DFT results

Formula  System  Method  Shortest H-Ru distance (adsorbate H, surface Ru) [Å]
atomic H adsorbed on Ru(0001) precovered with 1.3 cod per nm²  1.59 nm² cell, cod: 1,5-cyclooctadiene  rev-vdW-DF2  1.90